Calculated properties

According to DFT-r2SCAN, vanadium molybdenum gallium carbide (VMo3Ga2C2) [P3m1] has a magnetic moment per atom of 0.1 Bohr magnetons per atom.
According to r²SCAN+rVV10, cesium praseodymium zirconium selenide (Cs2Pr2ZrSe6) [C2/m] has a m_h* (∥ b) of 0.50 m_e, a m_h* along a of 0.58 m_e and a m_h* (⊥ ab plane) of 15 m_e.
According to DFT-r2SCAN, Ba1 Ca1 Hf1 O6 Sn1 [F-43m] has a V/N of 14 Å³/atom.
At the r²SCAN+U level, As1 Cu1 Mn1 O6 [P-31c] shows a calculated band gap in the semiconducting spin channel of 2.90 eV.